Sc<sub>4</sub>Rh<sub>8</sub>Zn<sub>2</sub>CdGa (space group I4/mmm, tetragonal) / BEEF-vdW (remark: doubtful) / excess enthalpy over a mechanical mixture of P4/mmm Sc<sub>2</sub>Rh<sub>4</sub>ZnGa and P4/mmm Sc<sub>2</sub>Rh<sub>4</sub>ZnCd -3.664 meV per atom